Simulation summary

Within rMS-RPBEl, RbNaTeBr$_{6}$ (11$\bar{2}$0) (space group P312, No. 149) (11.0 Å slab) is found to have an electron affinity of 4.96 eV.
TiW$_{2}$Mn (100) (space group P4/nmm, No. 129) (6.5 Å slab) was studied in DFT (PBEsol) (remark: doubtful), where its computed band gap equals 0.00 eV.
TaNbW$_{2}$Mo$_{4}$ (space group P2/m, No. 10) was studied in hybrid DFT (HSE06), where its density of states within about 0.4 eV of the Fermi level equals 0.368 states/eV per atom.
Within hybrid DFT (HSE06), a lead dopant on an aluminum site (site 2 of 2) in Ga$_{3}$AlAs$_{4}$ (space group R3m, No. 160) (1-in-6 replacement) is found to have a computed gap between filled and empty levels of 0.000 eV.
Within PET-OMat-S (machine-learned potential), neutral antisite phosphorus on the gallium sublattice in GaAlP$_{2}$ (space group P2/m, No. 10) (48-atom simulation cell, with respect to the elemental phases) is found to have a formation energy of 1.63 eV.
HgZn$_{2}$S$_{3}$ (11$\bar{2}$0) (space group R3m, No. 160) (7.8 Å slab) was studied in WC, where its electron affinity equals 4.04 eV.
A gallium dopant on a cobalt site in FeCoHfSi$_{2}$ (space group I$\bar{4}$m2, No. 119) (1-in-5 replacement) was studied in optPBE-vdW (remark: doubtful: it includes the strain energy of another functional's geometry), where its substitution energy equals 2.13 eV.
Ti substituting for La in hexagonal La2O3 (space group P-3m1) (1 in 18) was studied in PBEsol+U (remark: doubtful: the run may have ended in a false, metastable or unconverged electronic or spin state), where its computed widest gap near the Fermi level equals 3.304 eV and its computed gap between filled and empty levels equals 0.000 eV. In experiments on undoped La2O3 (P-3m1), the band gap is 6.0 eV (indirect, approximate).
A neutral silver-site vacancy (next to 8 Ag and 4 Al) in Ag$_{3}$Al (space group C2/c, No. 15) (32-site supercell) was studied in DFT (PBEsol), where its density of states within about 0.4 eV of the Fermi level equals 0.301 states/eV per atom.
InAl$_{2}$AsSb$_{2}$ (100) (space group Imm2, No. 44) (10.8 Å slab) was studied in DFT (r2SCAN), where its surface energy equals 0.62 J/m2.
Within DFT (PBEsol), a neutral phosphorus-site vacancy (site 1 of 2) in In$_{3}$PAsSb (space group P$\bar{4}$m2, No. 115) (24-site supercell) (remark: doubtful) is found to have a net spin moment of the cell of 0.415 μB and a largest spin moment on one atom of 0.029 μB.
Within BLYP+U+SOC, EuZn$_{2}$Ge$_{2}$ (space group I4/mmm, No. 139) is found to have a density of states within about 0.4 eV of the Fermi level of 0.327 states/eV per atom, a largest spin moment on one atom of 6.711 μB and a largest orbital moment on one atom, in size of 0.029 μB.
Li substituting for Pd (next to 2 Cu, 3 In and 7 Pd) in Pd4CuIn (space group C2/m) (1 in 24) was studied in DFT (r2SCAN), where its substitution energy equals -0.52 eV.
Within HSEsol+SOC, a (110) film of Sc5GeS4 (about 12 Å thick ({210} on the underlying cubic axes), with Lu for the outermost Sc) is found to have a density of states within about 0.2 eV of the Fermi level of 0.375 states/eV per atom.
Sr$_{2}$MgAu$_{4}$Si$_{3}$ (space group P$\bar{4}$m2, No. 115) was studied in DFT (PBEsol), where its density of states within about 0.4 eV of the Fermi level equals 0.385 states/eV per atom.
Nb$_{2}$RhAu$_{2}$ (space group Immm, No. 71) was studied in hybrid DFT (HSE06), where its density of states within about 0.2 eV of the Fermi level equals 0.545 states/eV per atom.
Al2InGa3As2Sb4 (space group C2) was studied in HSE12s (remark: doubtful: the cell and its end members may not have kept one structure), where its energy of mixing from In3Ga3As2Sb4 and Al3Ga3As2Sb4 in the C222 structure equals 7.270 meV/atom.
The (010) surface of LaAuS2 (space group C2/m) (4.6 Å film) was studied in hybrid DFT (HSE06), where its electron affinity equals 2.94 eV.
A silicon dopant on a gallium site (6-fold site) in Ca$_{3}$Cu$_{2}$Ga$_{9}$ (space group Immm, No. 71) (11.1% Si-doped) was studied in DFT (PBEsol), where its density of states within about 0.4 eV of the Fermi level equals 0.315 states/eV per atom.
Cu$_{2}$ZnI$_{4}$ (space group I$\bar{4}$2m, No. 121) was studied in DFT (r2SCAN), where its hole mass (harmonic mean over directions) equals 0.698 m_e.
Li2YLuS4 (space group I-4m2) was studied in MS0, where its formation energy equals -2.00 eV/atom.
Within HISS, Au3Al2 (space group R-3m) is found to have a computed band gap of 0.00 eV.
Si substituting for As in chalcopyrite CdGeAs2 (space group I-42d) (1 in 16) was studied in DFT (r2SCAN), where its substitution energy equals 1.42 eV.
A bromine dopant on a tellurium site (site 1 of 3) in Ga$_{8}$Te$_{3}$Se$_{5}$ (space group Pm, No. 6) (1-in-6 replacement) was studied in HSE06+D3(BJ), where its computed gap between filled and empty levels equals 0.000 eV.